formula, symmetry, case, theory, "r2SCAN E_ads(H₂, molecular) [eV]"
Ni3ZnN, Pm-3m, (100) surface, r2SCAN, -0.78
Ti₃ZnN (010) surface, "Cmcm, #63", -, r2SCAN, -0.25
CrTiN₂ (101̄4) surface, "R3̄m, #166", -, r2SCAN, -0.13
magnesium hafnate (MgHfO₃), "R3̄, #148", (112̄0) facet, r2SCAN, -0.17